Simulation summary

| Crystal | System | Method | Remark | Isotropic ¹¹⁹Sn hyperfine coupling constant A_iso [MHz] | Axial component b of the tin-119 hyperfine tensor (A∥ = A_iso + 2b) [MHz] |
|---|---|---|---|---|---|
| rutile stannic oxide | substitutional Ca on the Sn site (CaSn), charge 0, spin 1, about C2v symmetry, nucleus: Sn with 6 O at 2.00 to 2.13 Å, 2.13 Å from the atom with the most spin, mean of 2 alike | hybrid DFT (HSE06) | the isotropic part lacks core polarization | 74.1 | 2.60 |